GeSi4C5 in P3m1, #156 by PET-MAD-S 1.6 (machine-learned potential) -> volume 11 Å³ per atom